TaS2(0001)/triclinic HfZrO4(101) [baddeleyite (-101)] junction by r2SCAN+rVV10 (remark: this method failed a lab check: work of separation) → work per unit area to separate the interface into two free surfaces 0.55 J/m2